First-principles data

## TiTa (space group Cmmm), (100) surface, 4.6 Å film
GGA-PBEsol results
work function: 4.49 eV

## Ti2ZnGe3, (110) thin film, about 8 Å thick (on the ordered crystal's own axes), with Mn for the outermost Ti
HSE results
density of states within about 0.2 eV of the Fermi level: 0.312 states/eV per atom
spin polarisation near the Fermi level: -0.84 %
largest spin moment on one atom: 3.969 μB

## Fe5Pt4Ni (space group #47)
optPBE-vdW results
theoretical band gap: 0.00 eV

## Pd8AuSn2 (space group Immm)
MACE-MPA-0 (machine-learned potential) results
formation energy: -0.35 eV per atom